crystal; case; method; remark; result
reaction Ni(O)H⁺(g, rearranged) → NiO(g) + H⁺(g); -; ωB97M-V//ωB97X-D3(BJ); not checked against measurements; dissociation energy at 0 K 9.28 eV
amorphous phase of In-Ga-Zn-O with 1:1:2 cation stoichiometry; "In atom (neighbours O at 2.07, 2.12, 2.16, 2.26 and 2.40 Å; nearest metal Ga at 2.85 Å; 2.25 Å from the defect) at an O vacancy (charge +1; the missing O was bonded to 1 In and 2 Ga; nearest metals Ga at 1.8 Å, In at 2.3 Å, Ga at 3.0 Å, Zn at 3.1 Å and Ga at 3.4 Å)"; r2SCAN meta-GGA; "a learned potential made the glass; it may ionize in a larger cell; this form is never the stable one in HSE06"; "net s spin on the atom (in its PAW sphere) 0.035 electrons; net p spin on the atom (in its PAW sphere) 0.024 electrons; net d spin on the atom (in its PAW sphere) 0.009 electrons"